Simulation summary

At the HSE06 (partly with r²SCAN force constants) + T-matrix and Boltzmann transport level, the point defect Cr_Si in c-silicon (charge q = 0, 2S = 2, n_def = 1×10²⁰ cm⁻³) (remark: the same calculation in r2SCAN missed its lab check; leaves out scattering by the defect's spin or reorientation; from a small supercell, whose images affect the defect strongly) shows a decrease in the lattice contribution to the thermal conductivity at 300 K of 52 % and an extra thermal resistivity at T = 300 K of 6.3 m K/kW. According to HSE06 (partly with r²SCAN force constants) + T-matrix and Boltzmann transport, the point defect H_i in ZB indium phosphide (1E20 defects/cc, defect charge -1, free-carrier scattering off) (remark: the same calculation in r2SCAN missed its lab check on dopants that give free carriers; the defect's scattering is probably a little low; rough, as an atom is too loosely held to be harmonic; rough, as it relaxed to another structure than r2SCAN's; that move may be an artifact of one k-point) has a decrease in the lattice contribution to the thermal conductivity at 300 K of 71 % and an extra thermal resistivity at T = 300 K of 34 m K/kW. According to PBEsol (partly with r²SCAN force constants) + T-matrix and Boltzmann transport, the point defect Be_B in zincblende boron phosphide in F-43m (1E20 defects/cc, defect charge -1, free-carrier scattering off) (remark: the same calculation in r2SCAN missed its lab check on dopants that give free carriers) has a decrease in the lattice contribution to the thermal conductivity at 300 K of 30 % and an extra thermal resistivity at T = 300 K of 0.88 m K/kW. At the r²SCAN + T-matrix and Boltzmann transport level, the point defect P_O in beta-gallium oxide (P off-center from the threefold O site adjoining two tetrahedrally coordinated Ga, charge state +1, at 1×10²⁰ defects cm⁻³, direction-averaged, excluding scattering by free carriers) (remark: this method missed its lab check on dopants that give free carriers; the defect's scattering is probably a little low; probably a little high, from the phonon mesh) shows a decrease in the lattice contribution to the thermal conductivity at 300 K of 21 % and an extra thermal resistivity at T = 300 K of 14 m K/kW. At the PBEsol (partly with r²SCAN force constants) + T-matrix and Boltzmann transport level, the point defect H_O in sapphire (alumina) (orientationally averaged, 1×10²⁰ cm⁻³ defects in the -1 charge state, H displaced on relaxation into an interstitial–vacancy-like pair, without phonon–carrier scattering) (remark: the same calculation in r2SCAN missed its lab check on dopants that give free carriers; the defect's scattering is probably a little low) shows a decrease in the lattice contribution to the thermal conductivity at 300 K of 23 % and an extra thermal resistivity at T = 300 K of 8.3 m K/kW. According to PBEsol (partly with r²SCAN force constants) + T-matrix and Boltzmann transport, the point defect W_C in 3C-silicon carbide (charge state +4, off-site W (interstitial–vacancy-like), free-carrier scattering neglected, defect concentration 1×10²⁰ cm⁻³) (remark: the same calculation in r2SCAN missed its lab check on dopants that give free carriers; the defect's scattering is probably a little low; may not be converged in the phonon mesh) has a decrease in the lattice contribution to the thermal conductivity at 300 K of 81 % and an extra thermal resistivity at T = 300 K of 8.8 m K/kW. At the HSE06 (partly with r²SCAN force constants) + T-matrix and Boltzmann transport level, the point defect C_B in cubic boron arsenide (uncharged, spin moment 1 μB per defect, 1e20 defects per cm³) (remark: the same calculation in r2SCAN missed its lab check; leaves out scattering by the defect's spin or reorientation; rough, as its electronic state depends on the k-points; the force constants are rough) shows a decrease in the lattice contribution to the thermal conductivity at 300 K of 84 % and an extra thermal resistivity at T = 300 K of 3.3 m K/kW. According to r²SCAN + T-matrix and Boltzmann transport, a vacancy on In's site in ZnInGaO4 in R3m (ordered model, charge -3, no free-carrier scattering, 1e20 defects/cm³, averaged over directions) (remark: this method missed its lab check on dopants that give free carriers; the defect's scattering is probably a little low; the real, disordered material conducts heat much less well; probably a little high, from the phonon mesh; a lower structure may have been missed; this charge state may not be the stable one) has a decrease in the lattice contribution to the thermal conductivity at 300 K of 33 % and an extra thermal resistivity at T = 300 K of 20 m K/kW. At the HSE06 (partly with r²SCAN force constants) + T-matrix and Boltzmann transport level, interstitial N in MgO in Fm-3m (charge -1, no free-carrier scattering, 1e20 defects/cm³) (remark: the same calculation in r2SCAN missed its lab check on dopants that give free carriers; the defect's scattering is probably a little low) shows a decrease in the lattice contribution to the thermal conductivity at 300 K of 27 % and an extra thermal resistivity at T = 300 K of 6.9 m K/kW. According to HSE06 (partly with r²SCAN force constants) + T-matrix and Boltzmann transport, the point defect Cr_Ge in zincblende GeSi (1×10²⁰ neutral defects per cm³, each with 2 unpaired electrons, host modeled as ordered) (remark: the same calculation in r2SCAN missed its lab check; leaves out scattering by the defect's spin or reorientation; from a small supercell, whose images affect the defect strongly; the real, disordered material conducts heat much less well) has a decrease in the lattice contribution to the thermal conductivity at 300 K of 60 % and an extra thermal resistivity at T = 300 K of 11 m K/kW. At the PBEsol (partly with r²SCAN force constants) + T-matrix and Boltzmann transport level, the point defect N_O in baddeleyite-type hafnium oxide (three-coordinate oxygen site, charge state -1, defect density 1 × 10^20 cm^-3, without electron-phonon scattering, orientationally averaged) (remark: the same calculation in r2SCAN missed its lab check on dopants that give free carriers; the defect's scattering is probably a little low; the host's anharmonic force constants fit less well than usual) shows a decrease in the lattice contribution to the thermal conductivity at 300 K of 2.8 % and an extra thermal resistivity at T = 300 K of 2.2 m K/kW. According to HSE06 (partly with r²SCAN force constants) + T-matrix and Boltzmann transport, the point defect Mo_Sn in rutile tin dioxide (defects of charge +2 at 1×10²⁰ cm⁻³, no scattering by free electrons or holes, mean over crystal directions) (remark: the same calculation in r2SCAN missed its lab check on dopants that give free carriers; the defect's scattering is probably a little low; the change in the bonds probably reaches beyond the atoms calculated) has a decrease in the lattice contribution to the thermal conductivity at 300 K of 31 % and an extra thermal resistivity at T = 300 K of 9.3 m K/kW. At the r²SCAN + T-matrix and Boltzmann transport level, Hf on Ga's site in zinc-blende GaAs in F-43m (charge +1, no free-carrier scattering, 1e20 defects/cm³) (remark: this method missed its lab check on dopants that give free carriers; the defect's scattering is probably a little low) shows a decrease in the lattice contribution to the thermal conductivity at 300 K of 48 % and an extra thermal resistivity at T = 300 K of 22 m K/kW. At the HSE06 (partly with r²SCAN force constants) + T-matrix and Boltzmann transport level, the point defect Ta_Ge in diamond-cubic germanium in Fd-3m (1 × 10^20 defects per cm^3, each with charge -1 and 2 unpaired electrons, no phonon scattering by free carriers) (remark: the same calculation in r2SCAN missed its lab check on dopants that give free carriers; leaves out scattering by the defect's spin or reorientation; from a small supercell, whose images affect the defect strongly) shows a decrease in the lattice contribution to the thermal conductivity at 300 K of 46 % and an extra thermal resistivity at T = 300 K of 13 m K/kW. According to r²SCAN + T-matrix and Boltzmann transport, Ge on Al's site in wurtzite AlN in P63mc (charge -1, no free-carrier scattering, 1e20 defects/cm³, averaged over directions) (remark: this method missed its lab check on dopants that give free carriers; the defect's scattering is probably a little low) has a decrease in the lattice contribution to the thermal conductivity at 300 K of 69 % and an extra thermal resistivity at T = 300 K of 6.6 m K/kW. According to PBEsol (partly with r²SCAN force constants) + T-matrix and Boltzmann transport, a vacancy on N's site in cubic boron nitride (1E20 defects/cc, defect charge +3, free-carrier scattering off) (remark: the same calculation in r2SCAN missed its lab check on dopants that give free carriers; the defect's scattering is probably a little low; a lower structure may have been missed; this charge state may not be the stable one) has a decrease in the lattice contribution to the thermal conductivity at 300 K of 62 % and an extra thermal resistivity at T = 300 K of 1.9 m K/kW. At the PBEsol (partly with r²SCAN force constants) + T-matrix and Boltzmann transport level, the point defect Au_Si in β-silicon nitride (charge state -3, off-center Au, free-carrier scattering neglected, defect concentration 1×10²⁰ cm⁻³, directionally averaged) (remark: the same calculation in r2SCAN missed its lab check on dopants that give free carriers; the defect's scattering is probably a little low; this method makes the pure crystal's conductivity far too high; a defect's relative effect may be much too large) shows a decrease in the lattice contribution to the thermal conductivity at 300 K of 79 %. At the r²SCAN + T-matrix and Boltzmann transport level, the point defect S_C in cubic diamond (carbon) (q = +1, 1 unpaired spin, defect density 1e20 cm⁻³, without phonon-carrier scattering) (remark: this method missed its lab check on dopants that give free carriers; leaves out scattering by the defect's spin or reorientation) shows a decrease in the lattice contribution to the thermal conductivity at 300 K of 75 % and an extra thermal resistivity at T = 300 K of 1.3 m K/kW. According to PBEsol (partly with r²SCAN force constants) + T-matrix and Boltzmann transport, the point defect Sn_As in cubic indium arsenide in F-43m (1E20 defects/cc, defect charge -1, free-carrier scattering off) (remark: the same calculation in r2SCAN missed its lab check on dopants that give free carriers; the defect's scattering is probably a little low; the host's gap nearly or wholly closes in this functional) has a decrease in the lattice contribution to the thermal conductivity at 300 K of 30 % and an extra thermal resistivity at T = 300 K of 21 m K/kW. At the r²SCAN + T-matrix and Boltzmann transport level, the point defect Fe_i in cubic indium oxide (1 × 10^20 defects per cm^3, each with charge +2 and 4 unpaired electrons, no phonon scattering by free carriers) (remark: this method missed its lab check on dopants that give free carriers; the defect's scattering is probably a little low; leaves out scattering by the defect's spin or reorientation; may not be converged in the phonon mesh; rough, as an atom is too loosely held to be harmonic) shows a decrease in the lattice contribution to the thermal conductivity at 300 K of 41 % and an extra thermal resistivity at T = 300 K of 51 m K/kW.